single-layer Ga₂S₃ with an α-In₂Se₃-type structure, at -2% biaxial strain, uniform polarization reversal at fixed lattice by r2SCAN+rVV10 (remark: not checked against measurements) -> switching barrier 124.59 meV per 5-atom cell
aqueous conversion of [Sb(C2H6O7P2)(OH)(H2O)] (seesaw, singlet, ligand bound by 2 phosphoryl O, protonated at alcohol O and phosphoryl O ×2) to [Sb(C2H5O7P2)(H2O)2] (square pyramidal, singlet, ligand bound by 1 alcohol O and 2 phosphoryl O, protonated at phosphoryl O ×2), balanced by liquid water; ligand, in any protonation state: 1-hydroxyethane-1,1-diphosphonate by ωB97M-V/SMD//B3LYP-D4 with no outer waters (remark: not checked against measurements) -> standard Gibbs energy change at 25 °C 7.7 kJ/mol
methyl-functionalized amorphous SiO₂ (model of SiOCH) with 2.8 Si-CH₃/nm² and 1.4 OH/nm², Si3H8 adsorbed, 1.45 nm² cell by transition-state theory on optB88-vdW//r2SCAN+rVV10 (remark: not checked against measurements; one patch of a glass that a learned potential made; the slab may have a lower form) -> log10 of the rate constant of molecular desorption in s⁻¹ (150 °C) 9.5, log10 of the rate constant of molecular desorption in s⁻¹ (250 °C) 10.9, log10 of the rate constant of molecular desorption in s⁻¹ (350 °C) 11.8, log10 of the rate constant of molecular desorption in s⁻¹ (450 °C) 12.5
CH₂CCH₂(ads) on Ir(111) by rev-vdW-DF2 -> shortest bond from adsorbate C to surface Ir 2.04 Å, C-H bond length within the adsorbate 1.10 Å, longest C-C bond length within the adsorbate 1.46 Å
H-covered Si₀.₇₅Ge₀.₂₅(001)-2×1, coherently strained to Si (−1.0% in-plane strain), reaction Ge2H6(g) + H* → GeH3* + GeH4(g) (exchange with a surface group; the molecule's Ge atom gives one of its own H atoms to the leaving group, and takes the surface's) at a surface Si atom, 2.36 nm² cell by RPBE//r2SCAN+rVV10 (remark: not checked against measurements; one random arrangement of the alloy; the saddle covers only part of the step) -> activation barrier (from the adsorbed state) 1.18 eV, transition-state energy (relative to the separated reactants) 1.56 eV, reverse barrier (from the adsorbed products) 1.41 eV, overall barrier (largest rise from any state to a later one, desorption included) 1.56 eV
gas-phase reaction TiCl3Br → TiCl3 + Br by ωB97M(2)//PBE0-D3(BJ) -> bond dissociation enthalpy at 298 K 316.0 kJ/mol
amorphous Al2O3 with 7.2 F per nm², C atom (bonded to 3 H and C; one of 2 alike) of intact adsorbed acetylacetone (enol), coverage 0.90 per nm² by r2SCAN on r2SCAN+rVV10 geometries (remark: one small patch, and a learned potential made the glass; the surface is metastable, as it has a lower form) -> Bader charge of C (ground state) -0.02 e, Bader charge of C (with the core hole, counting its charge) -1.11 e, adsorbate's gain of Bader electrons with the core hole (which overstates the charge transfer) 0.06, range of the initial-state C 1s shifts over the like atoms (highest less lowest) 0.24 eV
the gas-phase reaction GaMe2Cl → GaMe2 + Cl by a collision-limit estimate on r2SCAN-D4//PBE0-D3(BJ) (remark: not checked against measurements) -> log10 of an upper bound on the high-pressure rate constant in s⁻¹ (200 °C) -33.5, log10 of an upper bound on the high-pressure rate constant in s⁻¹ (300 °C) -24.7, log10 of an upper bound on the high-pressure rate constant in s⁻¹ (400 °C) -18.6
GaRhY (space group No. 62), r2SCAN structure, axes b < a < c by HSE06 hybrid DFT -> ballistic conductance per area (across the (111) plane) 0.571 ×10¹⁵ S/m²
organosilicate glass (SiCOH) with CH3/Si = 1 (Si₂₂C₂₂O₃₃H₆₆ model), one HCl molecule, at one cell's bottleneck, centred 1.96 Å from the nearest atom of the undisturbed glass, closest contact H to O 1.68 Å by transition-state theory on r2SCAN+rVV10 (remark: not checked against measurements; the glass is a bond-switching model; may hold only below about 10^5 Pa; one of the path's saddles is unconfirmed, so the barrier may be too low; a lower path may be missing; uncertain by an order of magnitude or more; a real film may be far more permeable) -> log10 of the permeability in mol/(m s Pa) (that cell's, dilute gas, 25 °C) -16.5
zinc-blende GaAs (space group F-43m), interstitial N, charge 0, spin 1/2, about C2v symmetry, nucleus: Ga with 4 As at 2.46 to 2.49 Å, 6.28 Å from the atom with the most spin, mean of 2 alike by HSE06 hybrid DFT -> net spin on the atom (in its Voronoi cell) 0.007 electrons, net s spin on the atom (in its PAW sphere) 0.002 electrons, net p spin on the atom (in its PAW sphere) 0.005 electrons
initially bare Cu(100), after adsorbing 7.9 Cl per nm², reaction Cl(g) → Cl(surface), 1.01 nm² cell by r2SCAN+rVV10 (remark: this method missed its lab check) -> mean reaction energy (from zero up to this coverage) -3.73 eV
Si(110), with one H on each top Si atom, etch step (*Si)(*SiH)2Si(OH) + H2O(g) → (*Si)(*SiH)Si(OH)2 + *SiH2 (H2O breaking the Si-Si chain bond), 1.25 nm² cell by HSE06-D3(BJ)//r2SCAN+rVV10 (remark: its k-points omit Γ, so the gap may be too wide) -> computed gap of the thin slab with its surface states (before the step) 2.51 eV, highest occupied level of the slab (before the step, relative to vacuum) -5.63 eV, lowest unoccupied level of the slab (before the step, relative to vacuum) -3.12 eV, computed gap of the thin slab with its surface states (at the transition state) 2.47 eV, computed gap of the thin slab with its surface states (with the products adsorbed) 2.48 eV
amorphous WO3 with 4.1 OH per nm² (a model of tungsten's native oxide), bis(ethylcyclopentadienyl)ruthenium adsorbed on a full inhibitor layer of acetic acid (bound by AcOH + OH* → C2H3O2* + H2O; 3.4 per nm²), 1.46 nm² cell by r2SCAN+rVV10 (remark: not checked against measurements; may be too low, as electrons probably enter the slab's coarsely sampled conduction band; one patch of a glass that a learned potential made) -> molecular adsorption energy (negative if bound) -0.90 eV
amorphous InGaZnO4 of low density (4.75 g/cm³), In atom (neighbours O at 2.05, 2.05, 2.11, 2.17 and 2.38 Å; nearest metal In at 3.16 Å; 3.01 Å from the defect) at an O vacancy (charge +1; the missing O was bonded to 3 In; nearest metals In at 2.2 Å, In at 2.3 Å, In at 3.0 Å, Zn at 3.2 Å and In at 3.7 Å) by r2SCAN meta-GGA (remark: not checked against measurements; a learned potential made the glass; this method's Ga and In couplings were 30 to 70% too small in two measured radicals; the isotropic part lacks core polarization; this form is never the stable one in HSE06) -> isotropic ¹¹⁵In hyperfine coupling 249 MHz, principal ¹¹⁵In hyperfine value (smallest in size) 248 MHz, principal ¹¹⁵In hyperfine value (middle in size) 248 MHz, principal ¹¹⁵In hyperfine value (largest in size) 250 MHz
amorphous In-Zn oxide (In:Zn = 1:5), O atom (bonded to 4 Zn; 3.68 Å from the defect) at an O vacancy (charge 0; the missing O was bonded to 1 In and 4 Zn; nearest metals Zn at 1.7 Å, Zn at 1.7 Å, In at 2.3 Å, Zn at 2.3 Å and Zn at 2.4 Å) by LAK on r2SCAN geometries (remark: such values missed their lab check; a learned potential made the glass; it may ionize in a larger cell) -> quadrupole coupling C_Q of ¹⁷O 3.26 MHz
β-silicon nitride (space group No. 176), carbon substituting for silicon (C_Si), charge 0 by r2SCAN meta-GGA -> Bader charge of N (mean over 4 atoms 1.5 Å from the defect's centre) -1.83 e, Bader charge of Si (mean over 2 atoms 2.8 Å from the defect's centre) 3.08 e, Bader charge of Si (mean over 2 atoms 2.9 Å from the defect's centre) 3.07 e, Bader charge of Si (mean over 4 atoms 3.0 Å from the defect's centre) 3.07 e, Bader charge of N (one atom 3.2 Å from the defect's centre) -2.31 e, Bader charge of N (one atom 3.3 Å from the defect's centre) -2.32 e
gaseous Rh(C2H4)2, name: bis(ethylene)rhodium by ωB97M-V without VV10//ωB97X-D3(BJ) -> dipole moment 0.00 D
N/Ge(100), coverage 6.3 N nm⁻², adsorbed on the clean p(2×2) buckled-dimer reconstruction, removal of one surface atom as Ge(g), 1.28 nm² cell by RPBE//r2SCAN+rVV10 (remark: not checked against measurements; a rebuilt layer, which a real surface needn't reach; an upper bound) -> removal energy (at the easiest site found, with any ligands taken from the surface) 4.43 eV
molybdenum (space group No. 229), free-standing (110) nanofilm (thickness 0.67 nm), 3 atomic layers, with 7.1 Cl atoms/nm² adsorbed in an ordered layer on the top face, 300 K, current along [1-1-1] by PBEsol on rescaled r2SCAN geometries (remark: not checked against measurements; the adsorbed atoms are so close that they probably repel and overlap) -> ballistic conductance per width 10.0 G₀/nm, ballistic conductance per cross-sectional area 1.17 ×10¹⁵ S/m², ratio to the bulk's ballistic conductance per area 0.906, ratio to the bulk's conductivity (at the same constant relaxation time) 0.501, ratio to the clean film's ballistic conductance (along the same crystal direction) 0.711
initially bare Al(100), after adsorbing 25.1 F per nm², reaction F(g) → F(surface), 1.27 nm² cell by rev-vdW-DF2//r2SCAN+rVV10 (remark: r2SCAN+rVV10 missed its lab check; a rebuilt layer, which a real surface needn't reach) -> mean reaction energy (from zero up to this coverage) -5.91 eV
Ge dangling bond, two Ge and one Si backbonds, near the SiO₂/Si₀.₂₅Ge₀.₇₅(001) interface with relaxed Si₀.₂₅Ge₀.₇₅, 0.5 Å into the Si0.25Ge0.75 from interface 2, total charge 0, reaction: Ge• + H2O → Ge-OH + H by HISS + transition-state theory with a kT/h prefactor (remark: one path at one site in one model; the released atom ends up bonded, not free; not checked against measurements) -> log10 of the zero-point-corrected forward rate per second (at 125 °C) -5.8, log10 of the zero-point-corrected forward rate per second (at 400 °C) 2.1, log10 of the zero-point-corrected reverse rate per second (at 125 °C) 1.5, log10 of the zero-point-corrected reverse rate per second (at 400 °C) 6.4
the gas-phase reaction TaF5(SMe2) → TaF5 + Me2S by ωB97M(2)//PBE0-D3(BJ) (remark: not checked against measurements) -> bond dissociation enthalpy at 298 K 100.7 kJ/mol
Mg in place of one Si atom 2.5 Å below the Ni/Si-terminated NiSi(111) surface, axes b < a < c by rev-vdW-DF2 (remark: this method missed its lab check on pure metals) -> substitution energy (Mg taken from solid Mg, Si returned to solid Si) 0.67 eV, segregation energy (from the like site 4.9 Å deep, negative if this site is favored) 0.04 eV
otherwise H-covered 4H-SiC(11-20), band of the Si-H stretch of SiH bonded to three C (the higher in wavenumber of 2 such; 2 modes per cell) at the reacting site after the step SiH4(g) → SiH3* + H* (at two bonded surface atoms (bare Si and bare C)), 1.1 nm² cell by DFT (PBEsol) (remark: not checked against measurements; the product may have lower forms) -> infrared intensity (per cell, field normal to the surface) 8.4 km/mol
perovskite BaTiO₃:Zr (1 Zr_Ti per 8 f.u.), stress-free, space group R3m, pseudocubic axes a ≤ b ≤ c by DFT (PBEsol) (remark: the same calculation in PBEsol on the r2SCAN+rVV10 structure missed its lab check) -> optical permittivity along a 5.75, optical permittivity along b 5.75, optical permittivity along c 5.75
tungsten disilicide (space group No. 139), lithium diffusion via vacancies, on Si's site, paired with a vacancy of Si by r2SCAN meta-GGA -> Bader charge of Li (at the transition state) 0.82 e, magnetic moment of Li (at the transition state) 0.0 μB, relaxation volume (at the transition state) 0.7 Å³, shortest Li-Si distance (at the transition state) 2.42 Å, shortest Li-W distance (at the transition state) 2.64 Å
(0001)-oriented wurtzite Al₀.₆₇Sc₀.₃₃N between shorted (111)-oriented aluminum electrodes, 8 cation planes thick, ordered alloy with zigzag chains of the rarer cation, fcc Al strained to fit the film, abrupt single-domain model, with 1/3 N removed for each outermost cation at its top interface, polarized away from the top interface by r2SCAN+rVV10 (remark: not checked against measurements; an electrode reconstructed in the reference capacitor) -> shift of the top interface's electron barrier from the stoichiometric interface's -0.19 eV
zinc-blende GaP (space group F-43m), vacancy of Ga, charge -2, spin 1/2, about C3v symmetry, nucleus: P with 4 Ga at 2.36 to 2.39 Å, 3.83 Å from the atom with the most spin, mean of 3 alike by r2SCAN on HSE06 geometries -> net spin on the atom (in its Voronoi cell) 0.042 electrons
amorphous In-Ga-Zn-O (In:Ga:Zn = 2:3:1), Zn atom (bonded to 4 O; 3.92 Å from the defect) at an O vacancy holding one H (charge -1; as H on metal; the missing O was bonded to 1 In, 2 Ga and 1 Zn; nearest metals Zn at 1.5 Å, Ga at 1.8 Å, Ga at 2.1 Å, Zn at 2.6 Å and In at 3.6 Å) by r2SCAN meta-GGA (remark: such values missed their lab check; a learned potential made the glass; metals trap two of the electrons, and in HSE06 such forms are almost never as stable as charge +1) -> quadrupole coupling C_Q of ⁶⁷Zn 17.8 MHz, field-gradient asymmetry η 0.73
gaseous Ti(NH2)(NMe2), name: amido(dimethylamido)titanium by CCSD(T)//ωB97X-D3(BJ) (remark: not checked against measurements; spin-contaminated) -> anion vertical detachment energy 0.50 eV
tetragonal BaTiO3 (space group P4mm), Cr on Ba's site by HSE06 hybrid DFT (remark: the perfect host is probably unstable at 0 K) -> distance from the Cr atom to its nearest neighbour, O (charge +4) 1.51 Å, displacement of the Cr atom from the lattice site (charge +4) 1.25 Å, distance from the Cr atom to its nearest neighbour, O (charge +3) 1.51 Å, displacement of the Cr atom from the lattice site (charge +3) 1.23 Å, distance from the Cr atom to its nearest neighbour, O (charge +1) 1.85 Å, displacement of the Cr atom from the lattice site (charge +1) 1.21 Å